DFT results

Measurements on Sb2S3 (Pnma) at ambient pressure find a refractive index of 3.308 (at 1550 nm, crystalline state, ellipsometry). According to PBEsol, rhombohedral antimony trisulfide (Sb2S3) (R-3c) (at 1 gigapascals) (remark: doubtful: it relaxed to a cell whose proportions differ from the given one's by over 8%) has an onset of strong absorption (10 per μm) of 1.233 eV, a reflectance at 589 nm of 51.80 %, a refractive index at 589 nm of 4.555, an extinction coefficient at 589 nm of 2.635, a refractive index at 193 nm of 1.269 and an extinction coefficient at 193 nm of 1.798.
At the r2SCAN level, magnesium aluminate spinel (remark: doubtful: the k-mesh, or the interpolation on it, may be too coarse) shows an onset of strong absorption (10 per μm) of 6.515 eV.